[r²SCAN] CaSr2O3 in Fddd, no. 70, at 600 kelvin: median phonon MFP for thermal transport = 35 nm, median v_g (heat carriers) = 3.5 km s⁻¹, median lifetime of heat-carrying phonons = 9.1 ps
[r²SCAN] Th3N4 in R-3m, no. 166: F_vib(50 K) = 50 meV/atom, F_vib(100 K) = 47 meV/atom, F_vib(200 K) = 32 meV/atom, F_vib(298 K) = 9 meV/atom, F_vib(600 K) = -102 meV/atom, F_vib(1000 K) = -307 meV/atom
[r2SCAN+rVV10] AuCrTe4 in P2/m: rms vibrational amplitude of gold along a single axis at T = 0 K = 0.036 Å, rms vibrational amplitude of chromium along a single axis at T = 0 K = 0.044 Å, rms vibrational amplitude of tellurium along a single axis at T = 0 K = 0.039 Å
[HSE] TaVO5 in P21/c, holes: thermoelectric power (TEP) at room temperature with doping of 1e+18 per cubic centimetre = 691 μV K⁻¹, thermoelectric power (TEP) at room temperature with doping of 1e+19 per cubic centimetre = 493 μV K⁻¹, thermoelectric power (TEP) at room temperature with doping of 1e+20 per cubic centimetre = 296 μV K⁻¹, thermoelectric power (TEP) at room temperature with doping of 1e+21 per cubic centimetre = 109 μV K⁻¹
[r²SCAN] Y3InS6 in Pnnm, at 600 K: cubic-to-harmonic force ratio in percent at classical thermal displacements = 23, four-phonon percentage of the total scattering rate of heat-carrying phonons = 16, coherences' conductivity κ_C as a percentage of total lattice thermal conductivity = 44
[HSE06 with spin–orbit coupling] Pb2ZrTiO6 in Cm, holes: maximum PF/τ at room temperature with a Seebeck coefficient of at least 100 μV/K in magnitude = 3.6 ×10¹⁰ W/(m K² s), maximum PF/τ at 600 K with a Seebeck coefficient of at least 100 μV/K in magnitude = 32 ×10¹⁰ W/(m K² s)
[r²SCAN] AlScAg2O4 in P-3m1, no. 164, at 300 kelvin: κ_ph ∥ a = 18 W/(m·K), b-axis lattice thermal conductivity = 18 W/(m·K), κ_ph ∥ c = 23 W/(m·K)
[r²SCAN] TaZn2LaBa2O8 in P4/mmm, no. 123 (remark: without LO-TO splitting): top zone-centre optical mode = 738 cm⁻¹
[HSE06 with spin–orbit coupling] Ta2Mg3O8 in C2/c, no. 15, conduction-band electrons (remark: The electrons are so heavy that they may hop rather than move in bands, which the calculation assumes): thermoelectric power (TEP) at 900 K with doping of 1e+18 per cubic centimetre = -847 μV K⁻¹, thermoelectric power (TEP) at 900 K with doping of 1e+19 per cubic centimetre = -649 μV K⁻¹, thermoelectric power (TEP) at 900 K with doping of 1e+20 per cubic centimetre = -450 μV K⁻¹, thermoelectric power (TEP) at 900 K with doping of 1e+21 per cubic centimetre = -252 μV K⁻¹
[r²SCAN] Li2WO4 in R-3: position of the strongest infrared absorption band = 834 cm⁻¹, highest infrared intensity among the vibrational modes = 1257 km/mol, combined IR intensity of all vibrational modes = 3566 km/mol, max. polar LO freq. = 957 cm⁻¹
[r2SCAN+rVV10] Pb5CaBr12 in C2/m, no. 12: heat of formation = -1.23 eV per atom
[r²SCAN] BeCdS2 in P-4m2, no. 115, at 300 kelvin: phonon thermal conductivity (κ_ph) = 13 W/(m·K), isotopically pure κ_ph = 14 W/(m·K), κ_L at 100 nm grain size = 7.0 W/(m·K), thermal diffusivity due to phonons = 7.3 mm²/s, constant-volume heat capacity = 1.82 MJ/(m³ K), heat-capacity-weighted relative anharmonic linewidth (% of phonon frequency) = 1.2
[r²SCAN] TiZr3Pb4O12 in P1, no. 1 (remark: signs depend on the cell's orientation): SHG coefficient d14 = -0.77 pm/V, SHG coefficient d23 = -0.43 pm/V, SHG coefficient d12 = -0.27 pm/V, SHG coefficient d13 = -0.26 pm/V
[r2SCAN+rVV10] γ-PdCl2, at 600 kelvin: phonon thermal conductivity (κ_ph) = 2.3 W/(m·K), isotopically pure κ_ph = 2.3 W/(m·K), κ_L at 100 nm grain size = 2.0 W/(m·K), thermal diffusivity due to phonons = 1.2 mm²/s, constant-volume heat capacity = 1.87 MJ/(m³ K), heat-capacity-weighted relative anharmonic linewidth (% of phonon frequency) = 3.1
[r2SCAN with spin–orbit coupling] monoclinic ZrO2, mobile holes (h⁺): thermoelectric power (TEP) at 900 K with doping of 1e+18 per cubic centimetre = 792 μV K⁻¹, thermoelectric power (TEP) at 900 K with doping of 1e+19 per cubic centimetre = 594 μV K⁻¹, thermoelectric power (TEP) at 900 K with doping of 1e+20 per cubic centimetre = 395 μV K⁻¹, thermoelectric power (TEP) at 900 K with doping of 1e+21 per cubic centimetre = 199 μV K⁻¹
[r2SCAN+U and HSE06] FeLiSiO4 in Pc, no. 7: position of the strongest infrared absorption band = 876 cm⁻¹, highest infrared intensity among the vibrational modes = 1063 km/mol, combined IR intensity of all vibrational modes = 4834 km/mol, max. polar LO freq. = 1025 cm⁻¹
[r²SCAN] CrAl3Mg2S8 in R-3m, no. 166: Mg-projected mean phonon frequency = 273 cm⁻¹, Al-projected mean phonon frequency = 277 cm⁻¹, Cr-projected mean phonon frequency = 235 cm⁻¹, S-projected mean phonon frequency = 266 cm⁻¹
[r²SCAN] La2CuInS5 in Pnma, at 300 K: phonon frequency below which 50% of the heat is carried = 40 cm⁻¹, phonon frequency below which 90% of the heat is carried = 118 cm⁻¹
[r²SCAN] CrAl2S4 in P-1, no. 2: rms vibrational amplitude of aluminum along a single axis at T = 298 K = 0.091 Å, rms vibrational amplitude of chromium along a single axis at T = 298 K = 0.139 Å, rms vibrational amplitude of sulfur along a single axis at T = 298 K = 0.085 Å
[r2SCAN+U] InVO5P in P-1, no. 2, at 600 kelvin: κ_ph ∥ a = 2.8 W/(m·K), b-axis lattice thermal conductivity = 3.4 W/(m·K), κ_ph ∥ c = 2.5 W/(m·K)
[r2SCAN+rVV10] Sn4TeS3 in Pm, no. 6 (remark: without LO-TO splitting): top zone-centre optical mode = 280 cm⁻¹
[HSE06 with spin–orbit coupling] Sc2Te3 in C2/m, no. 12: intrinsic carrier concentration n_i at room temperature = 1.1e+17 cm⁻³, intrinsic carrier concentration n_i at T = 600 K = 3.2e+18 cm⁻³, intrinsic carrier concentration n_i at T = 900 K = 1.3e+19 cm⁻³
[r²SCAN] sulfoapatite Ba10P6O24S: max. polar LO freq. = 1082 cm⁻¹
[r2SCAN+U] Ca3Mn2Si3O12 in I41/a (remark: without LO-TO splitting): top zone-centre optical mode = 995 cm⁻¹
[r²SCAN] Ca2BN2Cl in Pnma, no. 62: electronic dielectric constant = 3.50, ionic dielectric constant ε_ion = 4.85, index of refraction (n) = 1.87, optical birefringence = 0.137, below-bandgap Fresnel reflectance = 0.092, clamped-ion polarisability = 11.0 Å³ per formula unit
[r²SCAN] Zn2BO4H in P21, no. 4 (remark: signs depend on the cell's orientation): piezoelectric constant d34 = 2.1 pC/N, piezoelectric constant d36 = 2.0 pC/N
[r²SCAN] RuZrTe in F-43m, no. 216: rms vibrational amplitude of zirconium along a single axis at T = 0 K = 0.034 Å, rms vibrational amplitude of ruthenium along a single axis at T = 0 K = 0.033 Å, rms vibrational amplitude of tellurium along a single axis at T = 0 K = 0.032 Å
[r²SCAN] BeCdSe2 in Pna21, no. 33: NLO coefficient d_powder = 9.59 pm/V, maximum second-order NLO coefficient d for co-polarized fundamental and SH waves = 19.7 pm/V, nonlinear optical Miller delta δ_M = 0.073 pm/V
[r²SCAN] SrSiN2 in P21/c, no. 14, at 600 kelvin: a-axis κ_ph within one 100 nm crystallite = 1.8 W/(m·K), phonon thermal conductivity in the b direction inside one 100 nm grain = 2.6 W/(m·K), lattice thermal conductivity κ_L of an individual 100 nm crystallite along the c axis = 3.1 W/(m·K)
[r2SCAN+U] CrNiO4 in Cmcm, no. 63, at 600 kelvin: phonon thermal conductivity (κ_ph) = 5.9 W/(m·K), isotopically pure κ_ph = 6.0 W/(m·K), κ_L at 100 nm grain size = 4.5 W/(m·K), thermal diffusivity due to phonons = 1.8 mm²/s, constant-volume heat capacity = 3.22 MJ/(m³ K), heat-capacity-weighted relative anharmonic linewidth (% of phonon frequency) = 2.8
[r2SCAN+U] NbCoLaCaO6 in Pc, no. 7: average self-force constant of Ca = 106 N/m, average self-force constant of La = 186 N/m, average self-force constant of Co = 164 N/m, average self-force constant of Nb = 465 N/m, average self-force constant of O = 174 N/m
[r²SCAN] RuBaP in P4/nmm, no. 129: maximum phonon energy = 48 meV